Simulation summary

Y₄Se₃SCl₄ (Fmm2), strained +0.75% in shear between [100] and [001]; HSE06+D3(BJ); lowest zone-center optical phonon frequency (negative if imaginary): 59.82 cm⁻¹